First-principles data

## BiAuNAs in R3m, No. 160, at 3 GPa
DFT-PBEsol results
average volume per atom: 20.6 Å³ per atom